AlRuO4 (001) [P2_1/c, No. 14], terminated by 2 O, with AlRu beneath / r2SCAN meta-GGA / surface energy per unit area 1.64 J/m^2